amorphous In-Ga-Zn oxide (In:Ga:Zn = 3:2:1), In atom (with a share of the trapped electrons; neighbours O at 2.10, 2.20 and 2.21 Å; nearest metal Ga at 2.74 Å; 2.1 Å from the defect) at an O vacancy holding one H (charge -1; as H on metal; the missing O was bonded to 2 In and 2 Ga; nearest metals Ga at 1.6 Å, In at 2.1 Å, Ga at 2.2 Å, In at 2.8 Å and Zn at 3.4 Å); HSE06 ΔSCF on r2SCAN geometries (remark: not checked against measurements; a learned potential made the glass; it may ionize in a larger cell; metals trap two of the electrons, and in HSE06 such forms are almost never as stable as charge +1; without the cell's charged background, about 0.2 eV higher per unit of positive charge); core-level In 3d binding-energy shift (relative to its element's mean in the defect-free film): -0.37 eV
amorphous In2O3, nearest metal to an H on metal at an O vacancy holding two H (charge 0); HSE06 ΔSCF on r2SCAN geometries (remark: not checked against measurements; a learned potential made the glass; some sites aren't minima in HSE06; some sites include a lasting rearrangement of the glass); core-level In 3d binding-energy shift (relative to its element's mean in the defect-free film, mean over 14 sites where that is In): 0.15 eV; core-level In 3d binding-energy shift (relative to its element's mean in the defect-free film, lowest of 14 sites where that is In): -0.35 eV; core-level In 3d binding-energy shift (relative to its element's mean in the defect-free film, highest of 14 sites where that is In): 0.57 eV; scatter (1σ) of the core-level In 3d binding-energy shift (over 14 sites where that is In): 0.26 eV; core-level In 3d binding-energy shift (relative to its element's mean in the defect-free film, mean over the 4 sites where it's bonded to 4 O and 1 H): 0.26 eV; core-level In 3d binding-energy shift (relative to its element's mean in the defect-free film, mean over the 6 sites where it's bonded to 5 O and 1 H): -0.01 eV